## Ta3NbV6Si6 in Amm2
HSE06 hybrid DFT results
density of states within about 0.4 eV of the Fermi level: 0.430 states/eV per atom